Calculated properties

RuFeTaTi in P4mm, No. 99; DFT-r2SCAN; average volume of titanium atoms by Bader partitioning 9.7 Å3; average volume of tantalum atoms by Bader partitioning 14.0 Å3; average volume of iron atoms by Bader partitioning 15.1 Å3; average volume of ruthenium atoms by Bader partitioning 19.1 Å3
Na$_{3}$BN$_{2}$ in P2$_{1}$/c, No. 14; r2SCAN shifted to the HSE06 gap; long-wavelength index of refraction 1.77; ε$_{∞}$ 3.12; 589 nm refractive index 1.81; long-wavelength birefringence 0.157; birefringence at 589 nm 0.169; reciprocal dispersive power 24
Ru$_{5}$NiSc$_{2}$B$_{2}$ in P4/mbm, No. 127; DFT-r2SCAN; ω$_{p}$ 3.30 eV; v$_{F}$,rms 2.50 ×10⁵ m/s; product of resistivity and mean free path 13.4 ×10⁻¹⁶ Ω m²; smallest principal plasma frequency 2.41 eV; maximum Drude plasma frequency 4.60 eV; resistivity × MFP along the best axis 8.30 ×10⁻¹⁶ Ω m²
CuCaSrGe$_{3}$ in Fmmm, No. 69; DFT-r2SCAN; E$_{form}$ -0.59 eV atom⁻¹
Al$_{2}$BaTeO$_{6}$ in C2/c, No. 15; DFT-r2SCAN; E$_{form}$ -2.61 eV atom⁻¹
Y6Sc2Ag in P42/mnm; DFT-r2SCAN; electric field gradient (EFG) V$_{zz}$ at scandium nuclei 0.88 ×10²¹ V/m²; asymmetry parameter of the electric field gradient at Sc 0.66; absolute value of eQV_zz/h at the scandium nucleus 4.66 MHz; highest-frequency Sc NQR line 0.953 MHz; electric field gradient (EFG) V$_{zz}$ at silver nuclei 1.21 ×10²¹ V/m²; asymmetry parameter of the electric field gradient at Ag 0.59
Tl$_{3}$Ho in Pm$\bar{3}$m, No. 221; DFT-r2SCAN; DOS at E$_{F}$ with SOC 0.54 per eV per atom
AgPSe$_{3}$F$_{6}$ in C2/m, No. 12; r2SCAN+rVV10; E$_{hull}$ 0.0 meV/atom; atomisation energy per atom 3.67 eV atom⁻¹; calculated density 4.58 g cm⁻³
PaLiPN in P4/nmm, No. 129; DFT-r2SCAN; shortest Pa–N distance 2.27 Å; shortest Li–P distance 2.51 Å
TiNbAlC in P-3m1; DFT-r2SCAN; ω$_{p}$ 3.23 eV; v$_{F}$,rms 4.73 ×10⁵ m/s; product of resistivity and mean free path 23.4 ×10⁻¹⁶ Ω m²; smallest principal plasma frequency 1.09 eV; maximum Drude plasma frequency 3.88 eV; resistivity × MFP along the best axis 16.4 ×10⁻¹⁶ Ω m²
AlCoFeMn in F$\bar{4}$3m, No. 216; DFT-r2SCAN; DOS at the Fermi level 0.59 per eV per atom
Cu$_{4}$Pt$_{7}$Fe in C2/m, No. 12; DFT-r2SCAN; mean atomic volume 13.9 A^3/atom